DFT results

Task: estimate the r2SCAN+rVV10 result for a surface Si atom (bonded to H and 2 Si; 0.1 Å above the adsorbate-free surface's top heavy atom) beside intact adsorbed NH2 on H-terminated Si(100)-(2×1) (one H per dimer atom) (adsorbed at an areal density of 0.85/nm²) (remark: at best metastable, as a reacted form is lower; a bond of the surface opens).
Answer: d_Si-H 1.50 Å and bonded Si–Si distance 2.32 Å

Task: estimate the r2SCAN+rVV10 result for a Si atom (bonded to H and 3 C) of intact adsorbed SiHMe3 on HfO<sub>2</sub>(-111) (monoclinic, fluorinated, F coverage 18.3 nm⁻²) (adsorbed at an areal density of 0.76/nm²) (remark: the surface is metastable, as it has a lower form; a bond of the surface opens).
Answer: d_Si-H 1.54 Å, distance from Si to its nearest bonded C neighbour 1.85 Å, distance from Si to its farthest bonded C neighbor 1.86 Å and height above the topmost non-hydrogen atom of the adsorbate-free surface 1.4 Å

Q: What does r2SCAN+rVV10 give for a Si atom (bonded to H and 3 Cl) of intact adsorbed SiHCl3 on bare anatase TiO2(101) (coverage 0.86 per nm²) (remark: at best metastable, as a reacted form is lower)?
A: The d_Si-H is 1.46 Å, the distance from Si to its nearest bonded Cl neighbour is 2.02 Å, the distance from Si to its farthest bonded Cl neighbor is 2.05 Å and the height above the topmost non-hydrogen atom of the adsorbate-free surface is 2.5 Å.